Calculated properties

| crystal | system | method | remark | shortest bond from adsorbate Zr to surface O [Å] | shortest hydrogen bond (O-H···Cl, from the surface's H to the acceptor) [Å] | largest change in Zr-Cl bond length on adsorption [Å] |
|---|---|---|---|---|---|---|
| ZrCl4 adsorbed on OH-terminated Si(111), with one OH on each top Si atom | molecularly adsorbed at 0.87 per nm² | r2SCAN+rVV10 | an idealized termination; at best metastable, as a reacted form is lower in r2SCAN+rVV10 | 2.23 | 2.13 | 0.173 |